First-principles data

- SiO2 (amorphous, OH surface density 4.1/nm²), etch step (*O)3SiF + HBr(g) → (*O)2SiBrF + *OH (HBr breaking the Si-O back bond), at the Si that starts bonded to F at 1.58, O at 1.60, O at 1.61 and O at 1.63 Å, whose 1.63 Å bond breaks, 1.45 nm² cell: r2SCAN+rVV10 (remark: one patch of a glass that a learned potential made; one site of one small amorphous model; the reference surface relaxed to a lower form; the surface is metastable, as it has a lower form) barrier ZPE correction (referenced to the adsorbed initial state) 0.08 eV, change in zero-point energy from the separated reactants to the transition state 0.11 eV, ZPE correction to E_ads (before reaction) 0.03 eV, zero-point vibrational energy (ZPVE) contribution to the reaction energy from isolated reactants to product 0.12 eV